C<sub>6</sub>H<sub>17</sub>BClN [P2<sub>1</sub>] by r2SCAN+rVV10 => B-site V<sub>zz</sub> -2.19 ×10²¹ V/m², EFG asymmetry (B) 0.84, magnitude of e²qQ/h at the B site 2.15 MHz, frequency of the uppermost B NQR line 1.19 MHz, N-site V<sub>zz</sub> -4.35 ×10²¹ V/m², EFG asymmetry (N) 0.04
Ca2Rh3PtAs4 [P-4m2] by r2SCAN => DOS at E<sub>F</sub> 0.56 per eV per atom
Li8Sm7Ge10 [Cmmm] by r2SCAN => interband ε<sub>2</sub> averaged over 800–2500 nm 20
C<sub>8</sub>H<sub>30</sub>N<sub>4</sub>O<sub>24</sub>Sc<sub>2</sub> [P-1] by HSE06 => calculated minimum direct band gap 5.25 eV, calculated energy gap including spin-orbit interaction 5.22 eV